Relaxed structures from a DFT study of S on P's site at the P core of the 30° Shockley partial in GaP (F-43m)

They can include metastable forms and reference structures, such as a clean host or a free molecule. Learned potentials proposed many of the starting structures, and made any amorphous part.

The defect in the dipole's cell (Ga288P287S, net moment 1 μB), relaxed in r2SCAN:
576
Lattice="20.6184 -18.908 0.9328 19.5518 18.908 -0.8187 0 0 15.4207" pbc="T T T"
P 12.016 9.044 -0.346
Ga 27.626 9.837 -0.273
P 16.532 5.893 -0.177
Ga 25.443 6.676 -0.196
P 18.741 9.033 -0.156
P 25.415 9.038 -0.198
Ga 14.261 9.824 -0.224
P 14.287 12.19 -0.198
Ga 16.59 3.534 -0.114
Ga 23.288 3.531 -0.093
P 23.225 5.891 -0.145
Ga 18.764 6.673 -0.144
Ga 20.968 9.817 -0.149
P 20.974 12.178 -0.114
Ga 16.529 12.971 -0.125
Ga 23.194 12.968 -0.14
P 23.229 15.327 -0.066
Ga 14.583 0.384 0.047
Ga 21.181 0.385 0.042
P 16.593 15.331 -0.04
Ga 18.835 16.133 -0.014
P 12.397 -0.411 0.098
Ga 25.828 -2.747 0.228
Ga 12.536 -2.748 0.255
P 30.427 -3.45 0.387
Ga 10.304 -6.067 0.455
Ga 30.409 -5.836 0.479
S 10.312 -3.694 0.464
P 8.061 -6.717 0.577
Ga 5.881 -2.757 0.703
Ga 32.695 -2.702 0.827
P 5.971 -0.395 0.861
Ga 3.803 0.411 0.931
P 39.64 -0.407 1.065
Ga 37.438 0.396 1.121
P 32.868 -0.356 1.23
P 4.065 2.767 1.159
Ga 6.337 3.529 1.226
P 6.389 5.896 1.32
Ga 33.164 3.602 1.442
P 33.201 5.953 1.477
Ga 8.642 6.658 1.495
P 10.976 2.689 1.624
P 30.953 2.886 1.609
Ga 28.759 6.729 1.61
P 28.743 9.079 1.633
Ga 10.895 9.859 1.556
Ga 13.202 3.523 1.729
P 13.159 5.887 1.656
P 26.56 5.903 1.723
Ga 15.398 6.675 1.736
P 15.386 9.038 1.716
Ga 24.298 9.809 1.74
P 9.157 -0.59 1.849
P 17.721 2.746 1.836
P 24.406 2.747 1.838
Ga 19.946 3.529 1.847
Ga 26.615 3.539 1.775
P 19.884 5.887 1.791
Ga 22.107 6.669 1.783
P 22.079 9.028 1.775
Ga 17.622 9.82 1.769
P 17.638 12.182 1.805
P 24.29 12.166 1.772
Ga 19.869 12.971 1.823
P 28.887 -0.392 1.881
Ga 24.536 0.387 1.934
P 19.922 15.332 1.905
Ga 22.148 16.136 1.888
P 15.641 -0.398 2.02
P 22.324 -0.404 1.969
Ga 11.25 0.36 2.009
Ga 17.855 0.391 1.981
P 18.011 -16.143 2.122
Ga 20.235 -15.346 2.091
P 20.232 -3.544 2.102
Ga 15.766 -2.752 2.119
Ga 22.458 -2.761 2.106
P 20.298 -12.984 2.165
Ga 15.865 -12.184 2.221
Ga 22.53 -12.198 2.176
P 15.869 -9.826 2.243
P 22.551 -9.836 2.202
Ga 24.788 -9.055 2.245
Ga 18.091 -9.045 2.201
P 18.068 -6.686 2.183
P 24.779 -6.691 2.218
Ga 20.293 -5.903 2.169
P 13.546 -3.559 2.208
P 26.974 -3.537 2.196
Ga 29.206 -2.711 2.238
Ga 30.94 0.627 2.241
Ga 13.618 -5.919 2.253
Ga 27.016 -5.899 2.287
P 29.281 -9.868 2.389
Ga 11.415 -9.069 2.364
P 11.403 -6.705 2.398
P 31.534 -6.668 2.442
Ga 6.949 -5.965 2.534
Ga 9.122 -2.796 2.462
P 6.951 -3.62 2.585
Ga 33.786 -5.911 2.652
P 33.839 -3.549 2.736
Ga 36.105 -2.778 2.828
Ga 7.229 0.375 2.767
P 2.739 -0.404 2.861
Ga 0.539 0.402 2.917
P 36.337 -0.418 3.031
Ga 34.144 0.361 3.127
P 7.487 2.715 3.159
P 34.248 2.753 3.326
Ga 32.096 6.724 3.421
Ga 9.767 3.443 3.474
Ga 29.886 3.695 3.547
P 9.773 5.835 3.457
P 29.858 6.02 3.539
P 12.015 9.042 3.51
Ga 12.01 6.662 3.557
Ga 14.257 9.827 3.632
Ga 27.63 9.826 3.583
P 14.35 2.74 3.697
P 27.727 2.757 3.696
Ga 16.586 3.529 3.745
P 16.528 5.888 3.679
P 23.228 5.889 3.708
Ga 18.76 6.671 3.712
Ga 25.446 6.678 3.657
P 18.74 9.031 3.699
P 25.415 9.036 3.656
Ga 20.968 9.817 3.706
P 14.279 12.195 3.66
P 20.977 12.179 3.741
Ga 16.521 12.971 3.735
Ga 23.199 12.968 3.718
Ga 27.802 0.373 3.824
P 21.074 2.743 3.783
Ga 23.289 3.529 3.76
P 16.577 15.332 3.825
P 23.244 15.331 3.792
Ga 18.815 16.132 3.846
P 19.001 -0.401 3.901
P 25.606 -0.406 3.9
Ga 14.486 0.39 3.932
Ga 21.209 0.386 3.885
P 21.334 -16.138 4.013
Ga 23.574 -15.343 4.024
P 16.891 -3.548 4.043
Ga 19.109 -2.758 4.016
P 12.254 -0.412 4.03
Ga 16.904 -15.35 4.066
P 16.963 -12.984 4.133
P 23.642 -12.981 4.106
Ga 19.185 -12.197 4.1
P 19.2 -9.834 4.126
Ga 21.429 -9.05 4.125
P 21.412 -6.689 4.105
Ga 16.954 -5.905 4.11
Ga 23.645 -5.909 4.13
P 23.588 -3.55 4.056
Ga 12.443 -2.758 4.141
Ga 25.818 -2.756 4.09
Ga 25.887 -12.204 4.169
P 25.917 -9.835 4.186
Ga 14.759 -9.051 4.18
P 14.738 -6.695 4.168
P 28.172 -6.668 4.24
P 30.441 -3.446 4.238
P 12.544 -9.837 4.262
Ga 28.161 -9.048 4.29
Ga 10.262 -5.928 4.336
Ga 30.414 -5.834 4.332
P 8.061 -6.729 4.438
P 10.246 -3.555 4.356
Ga 5.914 -2.785 4.566
Ga 32.731 -2.733 4.669
P 6.118 -0.421 4.7
Ga 31.008 0.624 4.722
Ga 3.899 0.401 4.78
P 39.581 -0.406 4.934
Ga 37.38 0.398 5.003
P 4.08 2.764 5.01
P 33.058 -0.412 5.074
Ga 6.34 3.538 5.072
P 6.391 5.903 5.17
Ga 33.185 3.608 5.275
P 33.208 5.957 5.329
Ga 8.643 6.662 5.345
P 30.988 2.87 5.425
Ga 10.894 9.861 5.411
P 10.939 2.671 5.497
P 13.149 5.874 5.514
Ga 28.754 6.732 5.492
P 28.742 9.076 5.498
Ga 13.19 3.504 5.591
Ga 26.606 3.541 5.612
P 19.886 5.888 5.645
P 26.555 5.903 5.579
Ga 15.392 6.667 5.591
Ga 22.11 6.668 5.636
P 15.382 9.032 5.569
P 22.078 9.026 5.629
Ga 17.619 9.815 5.623
Ga 24.297 9.805 5.595
P 24.287 12.161 5.631
P 29.064 -0.342 5.727
P 17.731 2.747 5.688
P 24.399 2.745 5.694
Ga 19.953 3.53 5.7
P 17.638 12.177 5.657
Ga 19.867 12.968 5.676
Ga 22.143 16.137 5.736
P 15.685 -0.406 5.825
P 22.303 -0.407 5.837
Ga 17.885 0.393 5.808
Ga 24.505 0.386 5.814
P 19.919 15.329 5.754
Ga 20.223 -15.343 5.949
P 17.997 -16.141 5.982
P 20.292 -12.981 6.021
Ga 22.524 -12.191 6.032
P 18.066 -6.686 6.041
Ga 20.29 -5.904 6.026
P 13.583 -3.571 6.036
P 20.228 -3.546 5.959
P 26.995 -3.519 6.048
Ga 15.785 -2.762 5.967
Ga 22.452 -2.763 5.963
Ga 11.171 0.361 6.02
Ga 15.869 -12.181 6.074
P 15.87 -9.824 6.1
P 22.551 -9.829 6.057
Ga 18.091 -9.044 6.058
Ga 24.789 -9.048 6.102
P 24.786 -6.683 6.073
Ga 13.621 -5.928 6.1
Ga 27.025 -5.886 6.141
Ga 29.234 -2.678 6.086
P 29.281 -9.865 6.243
Ga 11.422 -9.091 6.199
P 11.417 -6.746 6.2
P 31.531 -6.666 6.298
Ga 6.947 -5.974 6.389
Ga 9.154 -2.89 6.386
Ga 33.782 -5.909 6.517
P 6.948 -3.629 6.469
P 33.827 -3.545 6.615
Ga 36.088 -2.765 6.696
P 2.739 -0.401 6.675
Ga 0.543 0.405 6.739
Ga 7.068 0.407 6.714
P 36.265 -0.401 6.926
Ga 34.056 0.422 7.048
P 7.457 2.737 7.021
P 9.151 -0.597 7.06
P 34.234 2.788 7.193
Ga 9.755 3.463 7.342
P 9.765 5.847 7.313
Ga 32.091 6.717 7.279
Ga 29.893 3.588 7.383
P 29.874 5.947 7.386
Ga 12.009 6.666 7.413
P 12.015 9.045 7.364
Ga 27.621 9.825 7.438
P 14.375 2.742 7.548
P 27.708 2.771 7.542
P 16.535 5.896 7.533
Ga 25.44 6.67 7.515
P 25.411 9.027 7.512
Ga 14.26 9.823 7.486
P 14.285 12.189 7.513
Ga 27.878 0.418 7.619
P 21.073 2.742 7.641
Ga 16.6 3.54 7.595
Ga 23.288 3.529 7.617
P 23.223 5.887 7.565
Ga 18.766 6.674 7.566
P 18.74 9.033 7.554
Ga 20.967 9.815 7.561
P 20.969 12.175 7.597
Ga 16.527 12.97 7.586
Ga 23.188 12.96 7.571
P 23.212 15.319 7.647
P 25.664 -0.394 7.728
P 16.59 15.331 7.671
Ga 18.829 16.133 7.7
P 12.474 -0.443 7.822
P 18.978 -0.401 7.765
Ga 14.631 0.398 7.75
Ga 21.189 0.384 7.751
P 21.335 -16.137 7.862
Ga 16.902 -15.344 7.929
Ga 23.574 -15.34 7.873
P 16.892 -3.547 7.905
P 23.595 -3.544 7.909
Ga 19.108 -2.757 7.876
Ga 25.827 -2.748 7.938
P 16.96 -12.98 7.991
P 23.642 -12.98 7.956
Ga 19.184 -12.194 7.958
Ga 25.887 -12.207 8.023
P 19.202 -9.832 7.982
P 25.916 -9.838 8.042
Ga 14.752 -9.054 8.038
Ga 21.43 -9.047 7.982
P 14.73 -6.696 8.026
P 21.415 -6.686 7.96
Ga 16.948 -5.905 7.968
Ga 23.648 -5.904 7.984
Ga 12.496 -2.807 7.976
P 12.533 -9.837 8.123
Ga 28.159 -9.048 8.145
P 28.169 -6.67 8.097
P 30.426 -3.449 8.098
Ga 10.316 -6.064 8.162
Ga 30.409 -5.835 8.189
P 10.351 -3.749 8.169
P 8.071 -6.741 8.287
Ga 5.863 -2.787 8.413
Ga 32.694 -2.701 8.537
P 5.903 -0.413 8.563
Ga 3.753 0.425 8.652
P 39.626 -0.407 8.779
Ga 37.428 0.397 8.833
P 32.869 -0.355 8.941
P 4.057 2.774 8.871
Ga 6.33 3.54 8.941
P 6.385 5.904 9.033
Ga 33.164 3.603 9.155
P 33.2 5.954 9.192
Ga 8.639 6.664 9.207
P 9.217 -0.602 9.332
P 10.988 2.7 9.326
P 30.952 2.886 9.32
Ga 28.758 6.725 9.321
P 28.744 9.071 9.343
Ga 10.895 9.86 9.267
Ga 13.217 3.532 9.437
P 13.164 5.893 9.365
P 26.559 5.899 9.434
Ga 15.402 6.678 9.446
P 15.387 9.04 9.426
Ga 24.301 9.811 9.448
P 17.729 2.748 9.545
P 24.406 2.746 9.549
Ga 26.615 3.537 9.486
P 19.887 5.889 9.501
Ga 22.11 6.671 9.493
P 22.081 9.03 9.484
Ga 17.623 9.821 9.48
P 17.637 12.183 9.516
P 24.296 12.169 9.479
Ga 19.867 12.97 9.535
P 28.887 -0.391 9.592
Ga 24.536 0.387 9.646
Ga 19.952 3.531 9.557
P 19.92 15.331 9.618
Ga 22.146 16.133 9.603
P 15.673 -0.4 9.721
P 22.324 -0.404 9.682
Ga 11.315 0.376 9.671
Ga 17.877 0.394 9.689
P 18.007 -16.142 9.834
Ga 20.23 -15.343 9.804
P 20.233 -3.544 9.815
Ga 15.788 -2.758 9.831
Ga 22.458 -2.761 9.818
P 20.294 -12.982 9.877
Ga 15.864 -12.183 9.934
Ga 22.526 -12.196 9.888
P 22.549 -9.833 9.913
Ga 18.09 -9.045 9.913
P 18.068 -6.686 9.896
P 24.778 -6.69 9.929
Ga 20.292 -5.903 9.88
P 13.586 -3.569 9.912
P 26.973 -3.536 9.907
Ga 29.205 -2.71 9.948
P 15.868 -9.826 9.956
Ga 24.786 -9.052 9.958
Ga 13.619 -5.927 9.964
Ga 27.015 -5.898 9.998
Ga 9.192 -2.89 10.017
Ga 30.94 0.627 9.952
P 29.279 -9.863 10.099
Ga 11.422 -9.089 10.077
P 11.416 -6.743 10.098
P 31.534 -6.667 10.152
Ga 6.957 -5.959 10.225
P 6.978 -3.608 10.285
Ga 33.786 -5.911 10.363
P 33.838 -3.549 10.447
Ga 7.213 0.386 10.368
Ga 36.103 -2.777 10.541
P 2.715 -0.407 10.577
Ga 0.522 0.404 10.632
P 36.334 -0.418 10.745
Ga 34.143 0.361 10.84
P 7.504 2.708 10.853
P 34.247 2.753 11.039
Ga 32.095 6.725 11.141
Ga 9.785 3.452 11.182
P 9.775 5.841 11.162
P 12.017 9.045 11.22
Ga 29.886 3.696 11.26
P 29.858 6.021 11.252
Ga 12.015 6.666 11.268
Ga 14.259 9.829 11.342
Ga 27.631 9.829 11.286
P 14.36 2.746 11.404
P 27.727 2.757 11.408
P 16.532 5.893 11.389
P 23.229 5.89 11.419
Ga 18.764 6.674 11.422
Ga 25.446 6.68 11.367
P 18.743 9.035 11.409
P 25.416 9.038 11.365
Ga 20.971 9.82 11.416
P 14.28 12.196 11.371
Ga 16.522 12.972 11.446
Ga 23.205 12.971 11.423
Ga 27.802 0.373 11.536
P 21.075 2.744 11.495
Ga 16.594 3.534 11.453
Ga 23.289 3.53 11.471
P 20.982 12.182 11.45
P 16.577 15.333 11.536
P 23.264 15.334 11.499
P 19.002 -0.4 11.619
P 25.606 -0.405 11.613
Ga 14.511 0.396 11.613
Ga 21.209 0.387 11.6
Ga 18.816 16.132 11.559
P 21.33 -16.137 11.724
Ga 23.571 -15.34 11.739
Ga 19.114 -2.757 11.733
P 12.291 -0.416 11.679
Ga 16.902 -15.349 11.779
P 16.962 -12.984 11.845
P 23.641 -12.98 11.818
Ga 19.184 -12.196 11.813
P 19.2 -9.833 11.838
Ga 21.428 -9.049 11.837
P 21.412 -6.689 11.817
Ga 16.956 -5.905 11.824
Ga 23.644 -5.908 11.842
P 16.898 -3.548 11.763
P 23.588 -3.55 11.769
Ga 12.454 -2.765 11.814
Ga 25.818 -2.756 11.802
Ga 25.885 -12.203 11.884
P 25.917 -9.835 11.898
Ga 14.76 -9.051 11.895
P 14.739 -6.696 11.882
P 30.44 -3.445 11.948
P 12.544 -9.836 11.985
Ga 28.161 -9.047 12.002
P 28.172 -6.668 11.951
Ga 10.268 -5.928 12.003
Ga 30.413 -5.834 12.043
P 10.255 -3.556 12.01
P 8.065 -6.724 12.136
Ga 5.939 -2.779 12.259
Ga 32.73 -2.734 12.38
P 6.15 -0.415 12.354
Ga 31.008 0.624 12.434
Ga 3.92 0.398 12.463
P 39.58 -0.407 12.652
Ga 37.379 0.398 12.718
P 4.089 2.759 12.715
P 33.057 -0.413 12.787
Ga 6.353 3.521 12.782
P 6.397 5.892 12.877
Ga 33.185 3.608 12.989
P 33.208 5.957 13.045
P 30.988 2.87 13.137
Ga 8.646 6.658 13.057
Ga 10.895 9.861 13.122
P 10.959 2.694 13.191
P 13.157 5.883 13.223
Ga 28.754 6.737 13.203
P 28.741 9.085 13.208
Ga 13.2 3.516 13.298
Ga 26.607 3.544 13.323
P 26.556 5.907 13.29
Ga 15.397 6.673 13.301
Ga 22.111 6.67 13.346
P 15.386 9.036 13.28
P 22.081 9.029 13.34
Ga 17.623 9.818 13.334
Ga 24.301 9.81 13.303
P 24.293 12.167 13.339
P 29.064 -0.342 13.438
P 17.728 2.748 13.4
P 24.399 2.747 13.405
Ga 19.951 3.53 13.412
P 19.887 5.889 13.356
P 17.642 12.18 13.367
Ga 19.873 12.971 13.386
Ga 22.157 16.139 13.443
P 15.664 -0.4 13.539
Ga 17.872 0.393 13.522
Ga 24.504 0.387 13.526
P 19.93 15.332 13.462
P 22.301 -0.406 13.552
Ga 11.157 0.367 13.599
P 17.997 -16.141 13.693
Ga 20.224 -15.343 13.662
P 20.293 -12.981 13.733
Ga 22.525 -12.192 13.745
Ga 20.291 -5.903 13.738
P 13.566 -3.566 13.737
P 20.229 -3.545 13.675
Ga 15.78 -2.754 13.677
Ga 22.453 -2.762 13.677
Ga 15.87 -12.181 13.788
P 15.871 -9.824 13.814
P 22.552 -9.83 13.768
Ga 18.092 -9.044 13.771
Ga 24.79 -9.048 13.814
P 18.067 -6.685 13.755
P 24.786 -6.683 13.784
Ga 13.625 -5.924 13.811
P 26.996 -3.519 13.759
Ga 29.234 -2.679 13.797
Ga 11.415 -9.07 13.915
P 11.406 -6.707 13.906
Ga 27.026 -5.886 13.852
P 29.282 -9.867 13.953
P 31.531 -6.666 14.009
Ga 9.141 -2.812 13.966
Ga 6.951 -5.965 14.081
Ga 33.782 -5.909 14.228
P 6.972 -3.621 14.182
P 33.827 -3.545 14.325
Ga 36.088 -2.766 14.406
P 2.769 -0.4 14.375
Ga 0.565 0.403 14.446
Ga 7.132 0.385 14.383
P 9.226 -0.579 14.499
P 36.267 -0.402 14.639
P 7.473 2.723 14.728
Ga 34.057 0.42 14.76
P 34.236 2.786 14.904
Ga 9.763 3.45 15.048
P 9.77 5.839 15.022
Ga 32.089 6.725 14.99
Ga 29.893 3.591 15.093
P 29.873 5.952 15.097
Ga 12.01 6.665 15.123
Ga 27.879 0.419 15.329
P 14.363 2.736 15.261
P 27.709 2.773 15.252
P 25.666 -0.394 15.439
P 21.071 2.743 15.352
P 18.966 -0.399 15.479
P 21.342 -16.139 15.571
Ga 16.903 -15.346 15.64
Ga 23.584 -15.347 15.582
P 16.881 -3.542 15.618
P 23.597 -3.544 15.62
Ga 19.101 -2.755 15.588
P 16.963 -12.981 15.702
P 23.646 -12.984 15.665
Ga 19.185 -12.195 15.669
Ga 25.893 -12.214 15.732
P 19.204 -9.833 15.693
Ga 14.752 -9.051 15.749
Ga 21.432 -9.048 15.693
P 14.727 -6.69 15.739
P 21.417 -6.687 15.671
Ga 16.948 -5.901 15.679
Ga 23.65 -5.904 15.695
P 12.529 -9.823 15.834
P 25.919 -9.843 15.751
P 28.169 -6.672 15.807
Ga 28.161 -9.052 15.855
